When Heusler AlRu2Ti in Fm-3m, #225 is calculated with DFT (PBEsol), the unit-cell parameter a is 6.026 Å.